Calculated properties

We ran r2SCAN on the (100) face of LaNiIn4 (space group #63) (no spin) and found that its work function is 3.95 eV.
When the (201) face of Y5Au2 (space group #15) is calculated with r2SCAN, the work function is 3.22 eV.